Calculated properties

LDA run on 1T-PdSe2 [P-3m1] finished: reflectance at 589 nm = 69.34 %, refractive index at 589 nm = 2.717, extinction coefficient at 589 nm = 4.651, refractive index at 193 nm = 1.762, extinction coefficient at 193 nm = 1.095
GGA-PBEsol run on tetragonal barium iron lead sulfide (Ba2FePbS6) [P4/mmm, tetragonal] finished: reflectance at 589 nm = 29.37 %, refractive index at 589 nm = 1.808, extinction coefficient at 589 nm = 1.534, refractive index at 193 nm = 1.644, extinction coefficient at 193 nm = 1.540
r²SCAN run on orthorhombic LaCd2SiN [Cmcm, orthorhombic] finished: reflectance at 589 nm = 49.81 %, refractive index at 589 nm = 3.991, extinction coefficient at 589 nm = 2.626, refractive index at 193 nm = 1.095, extinction coefficient at 193 nm = 1.791
GGA-PBEsol run on InGa3AsSb3 [P3m1] finished: reflectance at 589 nm = 45.86 %, refractive index at 589 nm = 4.859, extinction coefficient at 589 nm = 1.254, refractive index at 193 nm = 0.761, extinction coefficient at 193 nm = 2.257
SCAN+rVV10 run on tetragonal Sn2STe [P4/mmm, tetragonal] finished: reflectance at 589 nm = 68.84 %, refractive index at 589 nm = 4.038, extinction coefficient at 589 nm = 5.144, refractive index at 193 nm = 1.163, extinction coefficient at 193 nm = 1.437
HSE06+BSE run on Mg2GeO4 [I4/mmm] finished: reflectance at 589 nm = 9.548 %, refractive index at 589 nm = 1.894 [experimental value: Mg2GeO4 (spinel, Fd-3m): refractive index = 1.768 (at 589 nm)]
r²SCAN run on hexagonal Fe6CoNi intermetallic [P-6m2, hexagonal] finished: reflectance at 589 nm = 59.52 %, refractive index at 589 nm = 3.046, extinction coefficient at 589 nm = 3.706, refractive index at 193 nm = 0.944, extinction coefficient at 193 nm = 1.662
GGA-PBEsol run on monoclinic Pd8Al intermetallic [C2/m, monoclinic], in the unit cell of Au8Al finished: reflectance at 589 nm = 63.27 %, refractive index at 589 nm = 2.014, extinction coefficient at 589 nm = 3.584, refractive index at 193 nm = 0.997, extinction coefficient at 193 nm = 1.316
r²SCAN run on tetragonal Ti3Fe4Ga intermetallic [P4/mmm, tetragonal], (001) plane strained biaxially by +4.5% finished: reflectance at 589 nm = 57.08 %, refractive index at 193 nm = 1.166
r2SCAN+D4 run on monoclinic As2SSe2 [C2/m, monoclinic], at 1 GPa finished: reflectance at 589 nm = 47.38 %, refractive index at 589 nm = 4.714, extinction coefficient at 589 nm = 1.785, refractive index at 193 nm = 1.254, extinction coefficient at 193 nm = 2.062 [experimental value: As2SSe2 (amorphous) at ambient pressure: refractive index = 2.7 (at 1550 nm)]
r²SCAN run on tetragonal ThCuPO [P4/nmm, tetragonal], (110) plane strained biaxially by +2% finished: reflectance at 589 nm = 41.98 %, refractive index at 589 nm = 4.212, extinction coefficient at 589 nm = 1.369, refractive index at 193 nm = 2.324, extinction coefficient at 193 nm = 1.870
MS1 run on hexagonal Hf3In intermetallic [P63/mmc, hexagonal] finished: reflectance at 589 nm = 52.10 %, refractive index at 589 nm = 2.947, extinction coefficient at 589 nm = 3.005, refractive index at 193 nm = 1.589, extinction coefficient at 193 nm = 2.108
r²SCAN run on cubic NbCu3 intermetallic [Fm-3m, cubic] finished: reflectance at 589 nm = 55.50 %, refractive index at 589 nm = 2.943, extinction coefficient at 589 nm = 3.302, refractive index at 193 nm = 1.714, extinction coefficient at 193 nm = 2.248
r²SCAN run on tetragonal VAg8 intermetallic [I4/mmm, tetragonal] (remark: doubtful: two programs disagree under PBEsol) finished: reflectance at 589 nm = 75.22 %, extinction coefficient at 589 nm = 4.179, refractive index at 193 nm = 0.982, extinction coefficient at 193 nm = 1.448
r²SCAN run on monoclinic barium ruthenium cobalt oxide (Ba2RuCoO6) [C2/m, monoclinic], in the unit cell of Sr2RuCoO6 (remark: doubtful) finished: reflectance at 589 nm = 27.50 %, refractive index at 589 nm = 2.513, extinction coefficient at 589 nm = 1.235, refractive index at 193 nm = 1.545, extinction coefficient at 193 nm = 1.008
WC run on tetragonal tantalum phosphide [I41md, tetragonal], (100) plane strained biaxially by +3% finished: reflectance at 589 nm = 49.00 %, refractive index at 589 nm = 4.068, extinction coefficient at 589 nm = 2.495, refractive index at 193 nm = 2.303, extinction coefficient at 193 nm = 2.833
GGA-PBEsol run on HgTe [P63/mmc], at 4 GPa (remark: doubtful: two programs disagree under PBEsol) finished: reflectance at 589 nm = 42.54 %, extinction coefficient at 589 nm = 1.326
r2SCAN-L run on orthorhombic Ga3Al3N5P [Pmm2, orthorhombic], under uniaxial strain of -1.5% in the [010] direction finished: reflectance at 589 nm = 18.35 %, refractive index at 589 nm = 2.496, extinction coefficient at 589 nm = 0.077, refractive index at 193 nm = 2.549, extinction coefficient at 193 nm = 1.911
r²SCAN run on trigonal Cu4Pd3Sn3 intermetallic [P3m1, trigonal] finished: reflectance at 589 nm = 73.10 %, refractive index at 589 nm = 1.570, extinction coefficient at 589 nm = 4.092, refractive index at 193 nm = 0.874, extinction coefficient at 193 nm = 1.678
AK13 run on orthorhombic InB3N2P2 [Pmm2, orthorhombic], +3% equibiaxial strain in (010), other strain components zero finished: reflectance at 589 nm = 29.17 %, refractive index at 589 nm = 2.727, extinction coefficient at 589 nm = 1.228, refractive index at 193 nm = 2.961, extinction coefficient at 193 nm = 0.868
r²SCAN run on monoclinic TiWNiAl5 intermetallic [P2, monoclinic], under uniaxial strain of +3% in the [010] direction finished: reflectance at 589 nm = 48.09 %, refractive index at 589 nm = 3.504, extinction coefficient at 589 nm = 2.591, refractive index at 193 nm = 1.690, extinction coefficient at 193 nm = 2.855
r²SCAN run on B19 TiPt finished: reflectance at 589 nm = 48.08 %, extinction coefficient at 589 nm = 2.652, refractive index at 193 nm = 1.591, extinction coefficient at 193 nm = 2.338
r²SCAN run on AlB2-type tantalum diboride, +3% equibiaxial strain in (10-10), other strain components zero finished: reflectance at 589 nm = 70.63 %, refractive index at 589 nm = 2.041, extinction coefficient at 589 nm = 4.307, refractive index at 193 nm = 2.219, extinction coefficient at 193 nm = 2.010
rev-vdW-DF2 run on monoclinic VSn2TaTe7Se [Pm, monoclinic], at 8 GPa finished: reflectance at 589 nm = 52.70 %, refractive index at 589 nm = 3.324, extinction coefficient at 589 nm = 3.068, refractive index at 193 nm = 1.207, extinction coefficient at 193 nm = 2.268
LDA run on orthorhombic PbGe2Si5 [Pmm2, orthorhombic], at 8 GPa finished: reflectance at 589 nm = 45.89 %, refractive index at 193 nm = 0.796, extinction coefficient at 193 nm = 2.671
SG4 run on cubic titanium disulfide [Fd-3m, cubic] finished: reflectance at 589 nm = 40.87 %, refractive index at 589 nm = 2.253, extinction coefficient at 589 nm = 2.158, refractive index at 193 nm = 1.156, extinction coefficient at 193 nm = 1.958 [experimental value: TiS2 (P-3m1): refractive index = 3.7]
r2SCAN+D3(BJ) run on monoclinic ScBiSb2S3Te3 [Pm, monoclinic] finished: reflectance at 589 nm = 51.49 %, refractive index at 589 nm = 5.029, refractive index at 193 nm = 0.987, extinction coefficient at 193 nm = 1.665
GGA-PBEsol run on TiSe [Pnma], -1.2% biaxial strain in the (001) plane finished: reflectance at 589 nm = 47.82 %, refractive index at 589 nm = 2.920, extinction coefficient at 589 nm = 2.649, refractive index at 193 nm = 2.033, extinction coefficient at 193 nm = 2.466
GGA-PBEsol run on hexagonal Mo4GeC2P [P-6m2, hexagonal] finished: reflectance at 589 nm = 61.92 %, refractive index at 589 nm = 2.597, refractive index at 193 nm = 2.075, extinction coefficient at 193 nm = 2.707
r²SCAN run on monoclinic lutetium molybdenum carbide (Lu2Mo2C3) [C2/m, monoclinic], +1.5% equibiaxial strain in (001), other strain components zero finished: reflectance at 589 nm = 44.36 %, refractive index at 589 nm = 3.231, extinction coefficient at 589 nm = 2.308, refractive index at 193 nm = 2.034, extinction coefficient at 193 nm = 2.047
GGA-PBEsol run on tetragonal cadmium hafnium fluoride (CdHfF6) [P4/mmm, tetragonal] (remark: doubtful: the smearing may have much effect on the result) finished: reflectance at 589 nm = 3.030 %, refractive index at 589 nm = 1.421, extinction coefficient at 589 nm = 0.002
GGA-PBEsol run on orthorhombic IrPb intermetallic [Cmcm, orthorhombic] finished: reflectance at 589 nm = 56.53 %, refractive index at 589 nm = 2.639, extinction coefficient at 589 nm = 3.322, refractive index at 193 nm = 1.207, extinction coefficient at 193 nm = 2.150